one layer of pseudomorphic Cu on W(110) / r2SCAN+rVV10 (remark: the added element's arrangement is assumed) / d-band centre of top-layer Cu relative to the Fermi level -2.51 eV
Cu(100) under 3% of biaxial tension / r2SCAN+rVV10 / d-band centre of top-layer Cu relative to the Fermi level -2.43 eV